Computed values

trigonal FeGdCl [P-3m1] by r2SCAN+rVV10 -> saturation magnetisation μ_0M_s 1.03 T, spin polarization at the Fermi level 61 %
monoclinic PdRuLa4 [C2/c] by r²SCAN -> saturation magnetisation μ_0M_s 0.021 T, spin polarization at the Fermi level -2 %
orthorhombic ZnIr3Sr3 [Cmcm] by r²SCAN -> saturation magnetisation μ_0M_s 0.013 T, spin polarization at the Fermi level 16 %
hexagonal Co12La2As7 [P-6] by r²SCAN -> saturation magnetisation μ_0M_s 0.44 T, spin polarization at the Fermi level 10 %
monoclinic Pd8Fe2Mg [C2/m] by r²SCAN -> saturation magnetisation μ_0M_s 0.61 T, spin polarization at the Fermi level -57 %
cubic Ni13Co16 [I-43m] by r²SCAN -> saturation magnetisation μ_0M_s 1.44 T, spin polarization at the Fermi level -69 %
triclinic Zr4YO9 [P1] by r²SCAN -> saturation magnetisation μ_0M_s 0.068 T
NiPdPtGa [Pmmm] by r²SCAN -> saturation magnetisation μ_0M_s 0.19 T, spin polarization at the Fermi level -62 %